According to MACE-MPA-0 (machine-learned potential), CsZnAs (P6̄m2, #187) has a bulk modulus K of 25 GPa.